DFT (r2SCAN) gives ZrV2Ga4 [I4/mmm] a bulk elastic modulus of 125 GPa.
DFT (r2SCAN) predicts that La7VO7Se5 [Cmcm] has a bulk elastic modulus of 77 GPa.
DFT (r2SCAN) gives Sr5Ga2Bi [I4/mcm] a bulk elastic modulus of 27 GPa.
DFT (r2SCAN) gives CaMn4Al8 [I4/mmm] a bulk elastic modulus of 82 GPa.
DFT (r2SCAN) gives Ag2ScInS4 [I-4] a bulk elastic modulus of 59 GPa.
r2SCAN+rVV10 gives Cd5TeS4 [R3m] a bulk elastic modulus of 57 GPa.
DFT (r2SCAN) gives Cu4Au3Al4 [I4/mmm] a bulk elastic modulus of 146 GPa.
DFT (r2SCAN) predicts that BaSbO(BO3) [Pnma] has a bulk elastic modulus of 54 GPa.
DFT (r2SCAN) predicts that Ti2NiIr2CuAl2 [P-4m2] has a bulk elastic modulus of 202 GPa.
DFT (r2SCAN) predicts that HfRhAs [Pnma] has a bulk elastic modulus of 196 GPa.
r2SCAN+rVV10 predicts that C6H14O2S2 [P-1] has a bulk elastic modulus of 13 GPa.
DFT (r2SCAN) gives BaTaSbO6 [P-31c] a bulk elastic modulus of 94 GPa.
DFT (r2SCAN) gives TaGa2 [Cmcm] a bulk elastic modulus of 152 GPa.
DFT (r2SCAN) predicts that Zr6FeZn5 [Immm] has a bulk elastic modulus of 112 GPa.
DFT (r2SCAN) predicts that CuPdScO4 [Imma] has a bulk elastic modulus of 162 GPa.
r2SCAN+rVV10 predicts that Sr5CaBi4 [C2/m] has a bulk elastic modulus of 27 GPa.
DFT (r2SCAN) predicts that MgFe3Rh4 [R-3m] has a bulk elastic modulus of 190 GPa.
r2SCAN+rVV10 gives Y3AuSe2 [Immm] a bulk elastic modulus of 77 GPa.
DFT (r2SCAN) gives Ta7Nb2Pd [P-1] a bulk elastic modulus of 197 GPa.
r2SCAN+rVV10 predicts that KSn(C2O4)F [P21/c] has a bulk elastic modulus of 21 GPa.
DFT (r2SCAN) gives zinc sulfate [F-43m] a bulk elastic modulus of 79 GPa.
DFT (r2SCAN) gives Ta5NbRh2 [P-4m2] a bulk elastic modulus of 234 GPa.
DFT (r2SCAN) predicts that Y6PdSi2 [P-62m] has a bulk elastic modulus of 67 GPa.
DFT (r2SCAN) gives FeCoGa [I4mm] a bulk elastic modulus of 158 GPa.